Calculated properties

r2SCAN+U predicts that Ca3Ti5O12 (R-3c) has a lowest optical vibration of 110 cm⁻¹. r2SCAN+U gives VAlO3 (#148) a lowest optical vibration of 245 cm⁻¹. r2SCAN+U predicts that FeTi2O5 (Cmcm) has a lowest optical vibration of 101 cm⁻¹. DFT (r2SCAN) gives CuV2O6 (copper metavanadate) (#2) a lowest optical vibration of 104 cm⁻¹. r2SCAN+U gives Ti2Fe4O9 (#9) a lowest optical vibration of 91 cm⁻¹. r2SCAN+rVV10 gives CaRaF4 (#36) a lowest optical vibration of 58 cm⁻¹, a highest vibration at Γ, with the longitudinal shift of 493 cm⁻¹, a total width of the hyperbolic ranges of 340 cm⁻¹ and a lowest polar vibration of 61 cm⁻¹. DFT (r2SCAN) predicts that Gd2W3O12 (gadolinium tungstate) (#60) has a lowest optical vibration of 27 cm⁻¹. r2SCAN+D4 gives GeSiSe3 (#14) a lowest optical vibration of 30 cm⁻¹, a highest vibration at Γ, with the longitudinal shift of 495 cm⁻¹, a total width of the hyperbolic ranges of 140.1 cm⁻¹ and a lowest polar vibration of 42 cm⁻¹.